r2SCAN+rVV10 predicts that TiSn2S3Se3 (Cm, monoclinic) has a mean Ti-site bond distance (CN = 6) of 2.535 Å.
r2SCAN predicts that TiMo3N4 (P2/m, monoclinic) has a mean Ti-site bond distance (CN = 6) of 2.139 Å.